Computed values

- triclinic intermetallic Pd5Ag2Au4 (P-1): r2SCAN meta-GGA field gradient Vzz (Ag) -0.93 ×10²¹ V/m², field gradient's asymmetry (Ag) 0.97
- Nd3Si2S8Br (C2/c): r2SCAN meta-GGA field gradient Vzz (Si) -0.88 ×10²¹ V/m², field gradient's asymmetry (Si) 0.17, field gradient Vzz (Br) -14.3 ×10²¹ V/m², field gradient's asymmetry (Br) 0.14, quadrupole coupling size (Br) 106 MHz, highest NQR line (Br) 53.4 MHz
- orthorhombic palladium fluoride (PdF2) (Pbca): r2SCAN meta-GGA field gradient Vzz (F) 14.8 ×10²¹ V/m², field gradient's asymmetry (F) 0.93
- orthorhombic MgAg2TeS4 (Imma): r2SCAN meta-GGA field gradient Vzz (Mg) 0.30 ×10²¹ V/m², field gradient's asymmetry (Mg) 0.57, quadrupole coupling size (Mg) 1.43 MHz, highest NQR line (Mg) 0.407 MHz, field gradient Vzz (Te) -5.67 ×10²¹ V/m², field gradient's asymmetry (Te) 0.76
- orthorhombic intermetallic YZrAg (Cmcm): r2SCAN meta-GGA field gradient Vzz (Ag) 1.88 ×10²¹ V/m², field gradient's asymmetry (Ag) 0.65
- monoclinic C14H9ClN2 (P2_1): r²SCAN+rVV10 field gradient Vzz (Cl) 35.2 ×10²¹ V/m², field gradient's asymmetry (Cl) 0.12, quadrupole coupling size (Cl) 69.4 MHz, highest NQR line (Cl) 34.8 MHz
- orthorhombic calcium zirconium nitride (CaZr4N5) (Immm): r2SCAN meta-GGA field gradient Vzz (Ca) -3.07 ×10²¹ V/m², field gradient's asymmetry (Ca) 0.52, quadrupole coupling size (Ca) 3.03 MHz, highest NQR line (Ca) 0.632 MHz
- CaMnTi(PO4)3 (Cc): r²SCAN+U field gradient Vzz (Ca) -5.19 ×10²¹ V/m², field gradient's asymmetry (Ca) 0.23, quadrupole coupling size (Ca) 5.12 MHz, highest NQR line (Ca) 1.09 MHz, field gradient Vzz (Mn) -6.89 ×10²¹ V/m², field gradient's asymmetry (Mn) 0.58